First-principles data

1. Sr3TeO4I2 (space group Amm2): r²SCAN per-atom electron population of the occupied O(2p) states 5.2, oxygen 2p band centre (filled states only, valence band top at zero) -1.91 eV
2. Ti2Mn2RhIrAl2 (space group P-4m2): r²SCAN per-atom electron population of the occupied Ti(3d) states 2.9, Ti 3d-band center vs. EF (occupied states) -2.62 eV, per-atom electron population of the occupied Mn(3d) states 5.9, Mn 3d-band center vs. EF (occupied states) -2.29 eV, per-atom electron population of the occupied Rh(4d) states 8.4, Rh 4d-band center vs. EF (occupied states) -3.45 eV
3. Ba2Au6ZnAl (space group R-3m): r²SCAN per-atom electron population of the occupied Al(3p) states 2.8, Al 3p-band center vs. EF (occupied states) -3.47 eV
4. Cr3Rh13 (space group Amm2): r²SCAN per-atom electron population of the occupied Cr(3d) states 4.9, Cr 3d-band center vs. EF (occupied states) -2.16 eV, per-atom electron population of the occupied Rh(4d) states 8.2, Rh 4d-band center vs. EF (occupied states) -3.06 eV
5. NbSiTe (space group P4/nmm): r²SCAN+rVV10 per-atom electron population of the occupied Nb(4d) states 4.4, Nb 4d-band center vs. EF (occupied states) -2.85 eV, per-atom electron population of the occupied Si(3p) states 2.7, per-atom electron population of the occupied Te(5s) states 1.8, Te 5s-band center vs. EF (occupied states) -11.83 eV, per-atom electron population of the occupied Te(5p) states 4.2
6. Pr2Ni5B4 (space group C2/m): r²SCAN per-atom electron population of the occupied Pr(5d) states 2.3, Pr 5d-band center vs. EF (occupied states) -2.85 eV, per-atom electron population of the occupied Ni(3d) states 8.8, Ni 3d-band center vs. EF (occupied states) -2.23 eV, per-atom electron population of the occupied B(2p) states 2.7, B 2p-band center vs. EF (occupied states) -4.35 eV
7. In8Ga3Sn4 (space group P-4m2): r²SCAN per-atom electron population of the occupied In(5s) states 1.3, In 5s-band center vs. EF (occupied states) -4.45 eV, per-atom electron population of the occupied In(5p) states 1.6, In 5p-band center vs. EF (occupied states) -3.84 eV, per-atom electron population of the occupied Ga(4s) states 1.3, Ga 4s-band center vs. EF (occupied states) -5.43 eV
8. Mg6Cu2Zn (space group Immm): r²SCAN per-atom electron population of the occupied Cu(3d) states 9.9, Cu 3d-band center vs. EF (occupied states) -3.43 eV, per-atom electron population of the occupied Zn(3d) states 10, Zn 3d-band center vs. EF (occupied states) -7.54 eV
9. CdAu2F8 (space group P4/mcc): r²SCAN per-atom electron population of the occupied Cd(4d) states 9.9, cadmium 4d band centre (filled states only, valence band top at zero) -5.50 eV, per-atom electron population of the occupied Au(5d) states 8.6, gold 5d band centre (filled states only, valence band top at zero) -2.67 eV, per-atom electron population of the occupied F(2p) states 5.6, fluorine 2p band centre (filled states only, valence band top at zero) -2.93 eV
10. PmBiO4 (space group C2/c): r²SCAN per-atom electron population of the occupied O(2p) states 4.9, oxygen 2p band centre (filled states only, valence band top at zero) -1.78 eV
11. PbPdPaSe3 (space group P2_1/m): r²SCAN+rVV10 per-atom electron population of the occupied Pb(6s) states 1.9, lead 6s band centre (filled states only, valence band top at zero) -8.36 eV, per-atom electron population of the occupied Pb(6p) states 1.7, per-atom electron population of the occupied Pd(4d) states 9.3, palladium 4d band centre (filled states only, valence band top at zero) -2.94 eV, per-atom electron population of the occupied Pa(6d) states 2.5
12. 3R-copper indium oxide: r²SCAN per-atom electron population of the occupied O(2p) states 5.0, oxygen 2p band centre (filled states only, valence band top at zero) -4.38 eV
13. C15H20N2O2 (space group C2): r²SCAN+rVV10 per-atom electron population of the occupied C(2p) states 2.8, carbon 2p band centre (filled states only, valence band top at zero) -4.72 eV, per-atom electron population of the occupied H(1s) states 0.6, hydrogen 1s band centre (filled states only, valence band top at zero) -5.38 eV, per-atom electron population of the occupied O(2p) states 4.9, oxygen 2p band centre (filled states only, valence band top at zero) -3.73 eV
14. Pr2Co2I (space group P63/mmc): r²SCAN+rVV10 per-atom electron population of the occupied Pr(5d) states 2.4, Pr 5d-band center vs. EF (occupied states) -2.40 eV, per-atom electron population of the occupied Co(3d) states 7.7, Co 3d-band center vs. EF (occupied states) -2.63 eV, per-atom electron population of the occupied I(5p) states 5.3, I 5p-band center vs. EF (occupied states) -5.19 eV
15. C15H16ClNO2S (space group P-1): r²SCAN+rVV10 per-atom electron population of the occupied N(2p) states 3.9, nitrogen 2p band centre (filled states only, valence band top at zero) -4.89 eV, per-atom electron population of the occupied S(3p) states 1.5, sulfur 3p band centre (filled states only, valence band top at zero) -7.33 eV, per-atom electron population of the occupied Cl(3p) states 5.1, chlorine 3p band centre (filled states only, valence band top at zero) -3.03 eV
16. Na4MgGe2S6 (space group C2): r²SCAN per-atom electron population of the occupied Ge(4s) states 1.2, germanium 4s band centre (filled states only, valence band top at zero) -9.35 eV, per-atom electron population of the occupied Ge(4p) states 2.3, per-atom electron population of the occupied S(3p) states 5.0, sulfur 3p band centre (filled states only, valence band top at zero) -1.87 eV